First-principles data

r2SCAN run on Rb2Si4O9 (P63/m) finished: incompressibility = 101 GPa